Task: estimate the DFT-PBEsol result for the (010) facet of CsGeTaS5 (space group P-1) (13.2 Å thick film).
Answer: surface formation energy 0.24 J/m²

Task: estimate the PET-OMAD-S (machine-learned potential) result for the (10-10) facet of MgHfSn2 (space group R-3m) (4.8 Å thick film).
Answer: surface formation energy 0.88 J/m²

Task: estimate the DFT (LDA) result for the (100) facet of CaCo2Si2 (space group I4/mmm) (11.5 Å thick film) (remark: doubtful: it includes the strain energy of another functional's geometry).
Answer: surface formation energy 2.13 J/m²

Task: estimate the HSEsol result for the (100) facet of Ba6Mg2In (space group Fmmm) (12.1 Å thick film) (remark: doubtful: it includes the strain energy of another functional's geometry).
Answer: surface formation energy 0.40 J/m²

Task: estimate the DFT-HSE06 result for the (110) surface of Ti3Ru2Pt (space group P4/mmm) (6.6 Å film) (remark: doubtful: it includes the strain energy of another functional's geometry).
Answer: surface formation energy 2.11 J/m²

Q: What does DFT-PBEsol give for the (010) surface of Mg2Cd2STe3 (space group Cm) (4.4 Å film)?
A: The surface formation energy is 0.30 J/m².

Q: What does DFT-HSE06 give for the (100) facet of YZrBi (space group I4/mmm) (6.4 Å thick film) (remark: doubtful: it includes the strain energy of another functional's geometry)?
A: The surface formation energy is 1.29 J/m².

Task: estimate the Stillinger-Weber (force field) result for the (100) facet of Cd2HgS2Se (space group Cmc2_1) (18.9 Å thick film).
Answer: surface formation energy 0.89 J/m²

Task: estimate the r2SCAN+SOC result for the (100) surface of TaNb2Mo5 (space group I4/mmm) (9.0 Å film).
Answer: surface formation energy 2.84 J/m²

Task: estimate the rev-vdW-DF2 result for the (110) surface of PbClBr (space group Pnma) (5.9 Å film) (remark: doubtful: it includes the strain energy of another functional's geometry).
Answer: surface formation energy 0.29 J/m²

Q: What does DFT-PBEsol give for the (110) facet of NbPd (space group P4/mmm) (11.8 Å thick film)?
A: The surface formation energy is 2.43 J/m².

Task: estimate the DFT-r2SCAN result for the (11-20) surface of Co5Cu2 (space group R-3m) (6.2 Å film).
Answer: surface formation energy 2.35 J/m²

Q: What does DFT (LDA) give for the (010) facet of CN (space group Pnnm) (10.6 Å thick film) (remark: doubtful: it includes the strain energy of another functional's geometry)?
A: The surface formation energy is 2.30 J/m².

Q: What does DFT-r2SCAN give for the (001) facet of CaCo4In6 (space group I-42m) (9.5 Å thick film)?
A: The surface formation energy is 1.23 J/m².

Q: What does DFT-PBEsol give for the (100) facet of TaNi7As2 (space group I4/mmm) (7.3 Å thick film)?
A: The surface formation energy is 1.88 J/m².

Task: estimate the PBEsol+D3(BJ) result for the (110) facet of NaCuC2 (space group P4/mmm) (7.9 Å thick film) (remark: doubtful: it includes the strain energy of another functional's geometry).
Answer: surface formation energy 0.36 J/m²